compound & space group & theory & result \\
\hline
(100) LiPd$_7$ surface & Fm$\bar{3}$m & DFT-r2SCAN & surface energy 1.69 J/m2 \\
Au$_4$La & I4/mmm & DFT-r2SCAN & density 14.16 g/cm³; energy above competing phases 30 meV/atom; cohesive energy 4.13 eV/atom; states at Fermi level 0.31 per eV per atom \\